* oxidative addition reaction PtCl2(CO) + HI → PtHCl2I(CO) in the gas phase: PBE0-D3(BJ)//ωB97X-D3(BJ) (remark: the same calculation in ωB97M-V missed its lab check on transition metals' reaction enthalpies; a species has a lower, rearranged form) reaction enthalpy at 298 K -38.9 kJ/mol
* hydrogen-terminated silicon (100)-(2×1) with one hydrogen atom at each end of every dimer, band of the symmetric B-Cl stretch of Cl bonded to B (mixed with the motion of the slab's own bonds; Si-B stretch of B bonded to two Cl and Si; one mode per cell) at the reacting site after the step Si-H* + BCl3 → Si-BCl2* + HCl, slab model with a cell area of 1.2 nm²: rev-vdW-DF2 (remark: not checked against measurements; the product may have lower forms; less sure, as it couples to atoms that were held) infrared intensity (per cell, field normal to the surface) 2.9 km/mol
* InGaZnO4 (P2/m), Ga on Zn's site next to a vacancy of O, with its cations ordered, on the O site with 3 In + 1 Zn neighbours at a mean 2.12 Å, net spin 1 μB at charge +2 and 0 μB at charge +1, in a metastable form at charge +1: DD-r²SCAN (remark: one charge is never the lowest (negative U); the pair isn't bound at some charges; one vibration describes it poorly; from an extrapolated curve; such barriers missed their lab check, and real ones can be far lower) classical capture barrier from the configuration-coordinate curves (electron capture at charge +2) 0.06 eV
* alpha-quartz GeO2 (P3121), B on Ge's site, charge +1, spin 1, about C1 symmetry, nucleus: Ge with 4 O at 1.73 to 1.81 Å, 3.35 Å from the atom with the most spin: r²SCAN on HSE06 geometries (remark: a lower, rearranged state exists) quadrupole coupling eQVzz/h of ⁷³Ge -34.2 MHz, net spin on the atom (in its Voronoi cell) -0.006 electrons
* wurtzite-type Zn$_{0.67}$Mg$_{0.33}$O containing Y at 12.5% of cation sites and charge-balancing cation vacancies at 6.25% of cation sites, zero pressure, one Zn$_{23}$Mg$_{16}$Y$_{6}$O$_{48}$ SQS: HSE (remark: this method missed its lab check) calculated band gap (counting any defect levels) 3.31 eV
* gas-phase dissociative electron attachment e⁻ + ZrCl3(dmp) → ZrCl2(dmp)⁻ + Cl, dmp: 3-dimethylaminopropyl: PBE0-D3(BJ)//ωB97X-D3(BJ) (remark: not checked against measurements) thermochemical threshold energy at 0 K 4.56 eV
* In$_{4}$NiSr (Cmcm), after r2SCAN structural relaxation, unit cell with a < c < b: HSE ballistic conductance per area (across the (111) plane) 0.519 ×10¹⁵ S/m²
* zinc-blende CdS, $\mathrm{Ta_{Cd}}$: HSE distance from the Ta atom to its nearest neighbour, S (charge +3) 2.27 Å, displacement of the Ta atom from the lattice site (charge +3) 0.03 Å, distance from the Ta atom to its nearest neighbour, S (charge +2) 2.36 Å, displacement of the Ta atom from the lattice site (charge +2) 0.03 Å
* OH-terminated amorphous SiO$_{2}$ (4.1 OH nm⁻²), reaction O-H* + TaCl5 → O-TaCl4* + HCl at a full inhibitor layer of (dimethylamino)trimethylsilane (bound by SiMe3(NMe2) + H* → SiC3H9* + C2H7N; 2.8 per nm²), less one molecule per cell,, 1.45 nm² periodic slab model: rev-vdW-DF2//r²SCAN+rVV10 (remark: not checked against measurements; one patch of a glass that a learned potential made; the slab has a lower form) transition-state energy (relative to the separated reactants) 0.18 eV, activation barrier (from the adsorbed state) 0.80 eV, shift of the transition-state energy by the inhibitor (inhibited less uninhibited surface, each at its best site) 0.46 eV, reaction energy (from the separated reactants to the adsorbed products) -0.30 eV, reaction energy (from the separated reactants to the separated products) 0.04 eV
* H2O adsorbed on GaAs(110), with one OH on each top Ga and one H on each top As, coverage 0.74 per nm², intact: RPBE-D3//r²SCAN+rVV10 (remark: not checked against measurements; the surface is metastable, as it has a lower form; at best metastable, as a reacted form is lower in r2SCAN+rVV10) adsorption energy (negative if bound) -0.59 eV
* As dangling bond (backed by one Al, one Ga and one In) with O in place of the As near the interface of Al2O3 on As-terminated In0.5Ga0.5As(001), In$_{0.5}$Ga$_{0.5}$As side of interface 2 with Al$_{2}$O$_{3}$ (lower In$_{0.5}$Ga$_{0.5}$As(001) face, As-terminated), distance 0.8 Å: HSE (remark: one site in one model) net spin moment (charge state 0) 0.00 μB, length of the O atom's shortest bond, to Al (charge state 0) 1.731 Å, intrinsic atomic orbital (IAO) charge of the O atom (charge state 0) -0.87 e
* interstitial O in amorphous In-Zn oxide (In:Zn = 1:3), at a site where it rests at charge 0 as a peroxide ion, with O bonded to Zn at 1.94 Å, Zn at 2.09 Å, In at 2.42 Å, and O bonded to Zn at 2.01 Å, In at 2.16 Å, Zn at 2.50 Å: r²SCAN (remark: a learned potential made the glass; not checked against measurements, and a related check on crystals missed; one site in one model) transition level above valence band (0/-2) 0.63 eV
* elementary step BH$_{2}$N(C(CH$_{3}$)(NCH$_{3}$))(CH$_{3}$)* → BH$_{2}$* + Me-amd* on the (10-11) surface of ruthenium, Me-amd: N,N'-dimethylacetamidinate: harmonic transition-state theory on optB88-vdW//rev-vdW-DF2 (remark: the same calculation in rev-vdW-DF2 missed its lab check on barriers) log10 of the forward rate constant in s⁻¹ (200 °C) 1.9, log10 of the forward rate constant in s⁻¹ (300 °C) 4.0, log10 of the forward rate constant in s⁻¹ (400 °C) 5.4, log10 of the backward rate constant in s⁻¹ (300 °C, per site at unit coverages) 2.9, log10 of the reaction probability per collision from the gas (300 °C) 0.0
* the aqueous cleavage of the Ga-O bond of [Ga(OH)3-OSi(OH)3]⁻ (a cluster model of a silicate of Ga) by water, 3 further explicit waters, in pure water, hydrolysis: r²SCAN-D4/SMD//B3LYP-D4 (remark: this method missed its lab check; includes the metal's uptake of water; the metal may hold too few waters; forms with a further bridge, which can be much lower, were left out) Gibbs energy of the reactant complex relative to the separated reactants (25 °C) -11.9 kJ/mol, Gibbs energy of the transition state relative to the separated reactants (Ga-O breaks, 25 °C) 55.7 kJ/mol, Gibbs energy of the product complex relative to the separated reactants (25 °C) -0.8 kJ/mol
* amorphous In-Ga-Zn-O (In:Ga:Zn = 1:1:2), O atom (bonded to 2 In and 1 Zn at 1.90 to 2.15 Å), non-defective cell, melt-quench realization 3: LAK on r²SCAN geometries (remark: such values missed their lab check; a learned potential made the glass) quadrupole coupling C_Q of ¹⁷O 4.37 MHz
* Hf$_{0.5}$Zr$_{0.5}$O$_{2}$:Mg (3.12 cat%) in the monoclinic P21/c phase with compensating V_O on 1.56% of sites, epitaxially strained to the (001) plane of the polar phase at -1% biaxial strain, in its own lowest-energy orientation, single Zr$_{16}$Hf$_{15}$MgO$_{63}$ SQS: r²SCAN+rVV10 (remark: not checked against measurements) energy relative to the polar Pca21 film -28.9 meV per formula unit
* amorphous In-Ga-Zn-O (In:Ga:Zn = 1:3:6), Ga atom (neighbours O at 1.83, 1.87 and 1.88 Å; nearest metal Ga at 2.90 Å; 4.12 Å from the defect) with the most spin in its sphere at an O vacancy holding one H (charge 0; as H on metal; the missing O was bonded to 1 Ga and 3 Zn; nearest metals Ga at 1.8 Å, Zn at 1.9 Å, Zn at 2.2 Å, Zn at 2.7 Å and Zn at 3.3 Å): r²SCAN (remark: not checked against measurements; a learned potential made the glass; this method's Ga and In couplings were 30 to 70% too small in two measured radicals; the isotropic part lacks core polarization; this form is never the stable one in HSE06) isotropic ⁶⁹Ga hyperfine coupling 2478 MHz, principal ⁶⁹Ga hyperfine value (smallest in size) 2398 MHz, principal ⁶⁹Ga hyperfine value (middle in size) 2400 MHz, principal ⁶⁹Ga hyperfine value (largest in size) 2635 MHz
* the aqueous cleavage of the Si-O bond of Si(OH)2F-OSiH3 (a cluster model of SiO2) by acid hydrolysis with H3O⁺, 6 further explicit waters, etchant at 1 mol/L, associative path: LC-ωPBE-D3(BJ)/SMD//B3LYP-D4 (remark: this method missed its lab check; in ωB97M-V/SMD it lies below a neighboring minimum, so is no barrier from that side; probably too high, as the hydronium must stay beside the bond) Gibbs energy of the second transition state relative to the separated reactants (H transfer, 25 °C) 61.9 kJ/mol, Gibbs energy of the third transition state relative to the separated reactants (2 H transfers, 25 °C) 63.9 kJ/mol
* rutile TiO$_{2}$, $\mathrm{Al_{Ti}}$, charge 0, spin 1/2, about C1 symmetry, nucleus: O with 3 Ti at 1.90 to 2.02 Å, 2.77 Å from the atom with the most spin, mean of 2 alike: HSE (remark: the sign means little, as η is near 1) quadrupole coupling eQVzz/h of ¹⁷O 1.71 MHz, field-gradient asymmetry η 0.90
* bare W(110), MoCl5 adsorbed on a full inhibitor layer of 1-hexyne (bound by BuCCH → C6H9* + ½ H2; 5.4 per nm²), 1.48 nm² cell: transition-state theory on r²SCAN+rVV10 (remark: not checked against measurements; the adsorbed precursor is ionized, so this holds only at about one per cell; with estimated vibrations) Arrhenius activation energy of molecular desorption (400 °C) 1.07 eV, log10 of the prefactor of molecular desorption in s⁻¹ (400 °C) 16.8, log10 of the rate constant of molecular desorption in s⁻¹ (250 °C) 6.5, log10 of the rate constant of molecular desorption in s⁻¹ (400 °C) 8.8, log10 of the rate constant of molecular desorption in s⁻¹ (550 °C) 10.3
* zinc-blende AlAs (F-43m): GGA-PBEsol on-site force constant of Al (in any direction) 9.6 eV/Å²
* Br* on a-HfO$_{2}$, OH density 6.7 nm⁻², 0.84/nm² coverage: r²SCAN+rVV10 (remark: not checked against measurements; the gap nearly closes, so it's sensitive to the cell and method; one small patch, and a learned potential made the glass) adsorption energy (negative if bound) -1.14 eV, adsorption energy (against half a free Br2 molecule) 0.03 eV
* tetragonal TiPbO$_{3}$, $\mathrm{Mg_{Pb}}$: r²SCAN Bader charge of the Mg atom (defect charge 0) 1.77 e
* WO$_{3}$(001) (monoclinic, clean surface), ordered monolayer of the sulfonic acid C8H18O3S (R-SO3H → RSO3* + H*, R = octyl, H* on a surface anion), coverage 1.84 molecules nm⁻², 1 per surface cell: BEEF-vdW on rev-vdW-DF2 geometries (remark: this kind of calculation missed its lab check; such changes were mostly too negative; protons moved, so the layer isn't quite the equation's product) change in work function on coating (the step in the vacuum level, with no band bending) -0.74 eV
* the aqueous cleavage of the Si-O bond of Si(OH)F2-OH by OH⁻, 3 further explicit waters, etchant at 1 mol/L, associative path: ωB97M-V/SMD//B3LYP-D4 (remark: this method missed its lab check) Gibbs energy barrier at 25 °C (largest rise from the reactants or any minimum reached first) 73.7 kJ/mol, log10 of the Eyring rate per bond in s⁻¹ (25 °C, 1 mol/L of etchant) -0.1
* GaSb (F-43m), Mn on Ga's site at the intrinsic stacking fault on (111), charge -1: HSE06 on r²SCAN geometries (remark: not checked against measurements) segregation energy (on the site nearest the fault plane, negative if bound, from the side of the polar fault on which the guest's energy is lower) -0.018 eV
* gaseous Al(OH)2, name: dihydroxoaluminium: CCSD(T)//ωB97X-D3(BJ) (remark: not checked against measurements) vertical ionization energy 8.16 eV, vertical electron affinity 1.18 eV, adiabatic electron affinity 1.47 eV, anion vertical detachment energy 1.81 eV
* gas-phase reaction GeH2Me2 → GeH2Me + Me: a collision-limit estimate on PBE0-D3(BJ) (remark: not checked against measurements) log10 of an upper bound on the high-pressure rate constant in s⁻¹ (200 °C) -16.9, log10 of an upper bound on the high-pressure rate constant in s⁻¹ (300 °C) -10.7, log10 of an upper bound on the high-pressure rate constant in s⁻¹ (400 °C) -6.4
* clean Mo(110), reaction Hf(NMe2)4 → Hf(NMe2)3* + NMe2* (Hf(NMe2)4 = tetrakis(dimethylamido)hafnium) at a full inhibitor layer of (dimethylamino)trimethylsilane (bound by SiMe3(NMe2) → SiC5H14N* + ½ H2; 2.0 per nm²), surface cell area 1.54 nm², p = 10 Pa: transition-state theory on r²SCAN+rVV10 (remark: not checked against measurements; the inhibitors move aside, over an unknown barrier; the product can fall back, so it assumes a further step that takes 1 s; with estimated vibrations) log10 of the net rate per site in s⁻¹, ignoring competing reactions (150 °C) -23.7, log10 of the net rate per site in s⁻¹, ignoring competing reactions (250 °C) -22.9, log10 of the net rate per site in s⁻¹, ignoring competing reactions (350 °C) -22.2
* GaEt3 adsorbed on bare NiAl(110), coverage 1.08 per nm², intact: vdW-DF2 (remark: the same calculation in r2SCAN+rVV10 missed its lab check; at best metastable, as a reacted form is lower in r2SCAN+rVV10) adsorption energy (negative if bound) -0.59 eV
* [1-10] symmetric tilt grain boundary Σ17(334) of fcc silver: PBEsol + Landauer transport (remark: the same calculation in r2SCAN missed its lab check; a lower structure may exist; may depend on the cell's size; the boundary changed form in its last relaxation) specific resistance 0.113 fΩ m², mean electron reflection probability 8.82 %, Landauer conductance per area 0.7842 ×10¹⁵ S/m²
* Cu$_{2}$O(100) model of the Cu native oxide, with 5.6 bridging OH sites per nm², reaction BuSH → SBu* + H* (by S-H scission; BuSH = butanethiol), surface cell area 1.43 nm², p = 10 Pa: transition-state theory on rev-vdW-DF2//r²SCAN+rVV10 (remark: this method missed its lab check on sticking probabilities; with estimated vibrations) log10 of the rate constant of the reaction from the adsorbed state in s⁻¹ (250 °C) 7.0